First-principles data

WC gives Co3Pd2PtSi3 in Amm2, orthorhombic a magnetization M of 0.18 μB/atom.
optB88-vdW predicts that NiPd2Rh in Pmm2, orthorhombic (keeping the CoPd2Ni lattice) has a magnetization M of 0.28 μB/atom.
GGA-PBE gives RuK2Cl3Br3 in R3m, rhombohedral (+3% equibiaxial strain in (0001), other strain components zero) a magnetization M of 0.22 μB/atom.
SCAN predicts that MnCr2P3 in P-3m1, trigonal (keeping the Cr2MnAs3 lattice) has a magnetization M of 1.50 μB/atom.
r2SCAN meta-GGA predicts that Fe3AsO4F3 in R3 has a magnetization M of 0.00 μB/atom.
r2SCAN meta-GGA gives Au2Ti in I4/mmm, tetragonal a magnetization M of 0.16 μB/atom.
SCAN predicts that FePt3 in Pm-3m, cubic (keeping the Ni3Fe lattice) has a magnetization M of 0.99 μB/atom. Experiment gives unstrained FePt3 (disordered fcc, Fm-3m) a saturation moment per atom of 1 μB (disordered by cold working, low temperature).
AM05 predicts that MnTaP in P4/nmm, tetragonal has a magnetization M of 0.51 μB/atom.
GGA-PBEsol gives Magnéli phase V5O9 (+0.8% (001) biaxial strain) a magnetization M of 0.50 μB/atom.
RPBE gives Mn2Na2AsSb in P4mm, tetragonal a magnetization M of 0.00 μB/atom.
PBE+U gives Eu5CuSb3 in P63/mcm a magnetization M of 3.89 μB/atom.
revPBE predicts that RuFe in Pm-3m, cubic has a magnetization M of 1.73 μB/atom.
SCAN gives Sr2RuSnO6 in I4/m a magnetization M of 0.00 μB/atom.
BLYP predicts that CoRh2O4 in Fd-3m has a magnetization M of 0.00 μB/atom.
PW91 predicts that CuCs2F6 in Fm-3m, cubic (-1.5% (001) biaxial strain) has a magnetization M of 0.11 μB/atom.
PBE+U predicts that VCo6PO12 in P1 has a magnetization M of 0.80 μB/atom.
GGA-PBEsol gives CrZr4C2N3 in I4/mmm, tetragonal (keeping the Zr4TiC2N3 lattice) (remark: doubtful: two programs disagree under PBEsol) a magnetization M of 0.26 μB/atom.
r2SCAN meta-GGA gives LuCo3P2 in P6/mmm a magnetization M of 0.05 μB/atom.
GGA-PBE predicts that Ir5VMg2C2 in P4/mbm, tetragonal has a magnetization M of 0.01 μB/atom.
vdW-DF2 predicts that a nanosheet of NiClI (both in-plane lattice constants changed by +1%) has a magnetization M of 0.67 μB/atom.
GGA-PBE gives NbFeBa2O6 in P4/mmm, tetragonal (magnetic moments reversed on every other (110) plane) a magnetization M of 0.00 μB/atom.
GGA-PBEsol gives Pb2TiTaO6 in P4/mmm (+1.6% uniaxial strain along [110], other dimensions held) (remark: doubtful) a magnetization M of 0.00 μB/atom.
GGA-PBEsol gives V2YLaO6 in Pmn2_1, orthorhombic (under +1.5% shear between [001] and [100]) a magnetization M of 0.40 μB/atom.
GGA-PBE predicts that Co3Cu in P-6m2 has a magnetization M of 1.19 μB/atom.